HSE gives the (B$_{\mathrm{Ga}}$ + H$_{\mathrm{i}}$) complex in zincblende GaAs (charge 0, spin 1/2, about C3v symmetry, nucleus: As with 1 H at 2.02 Å and 3 Ga at 2.42 to 2.43 Å, with the most spin) (remark: the isotropic part lacks core polarization; in a test radical the isotropic part was over 25% off the all-electron value) an A$_{iso}$(⁷⁵As) of 246 MHz and a b(⁷⁵As) (anisotropic hf term, A∥ = a + 2b) of 207 MHz.